MoP2 (C2/m), (100) surface, 3.7 Å film / DFT (LDA) (remark: doubtful: it includes the strain energy of another functional's geometry) / surface energy per unit area: 1.86 J/m^2
Be₄CdS₃Se₂ (R3m), neutral oxygen interstitial, 40-atom supercell, referenced to the pure elements / PBEsol+D3(BJ) (remark: doubtful: it includes the strain energy of another functional's geometry) / defect formation energy: -0.42 eV
BiSbSnTe₄ (R3̄m), freestanding sheet, number of layers: 1 / DFT-HSE06 (remark: doubtful: the step to a band edge, which was taken from another method's bands, may not hold here) / valence band maximum below the vacuum level: 5.20 eV
ordered Sc₀.₇₅In₀.₂₅N (Pmmm), aluminum atom occupying an indium lattice site, 1 out of 4 / PET-MAD-S 1.6 (machine-learned potential) / substitution energy E_sub: -2.46 eV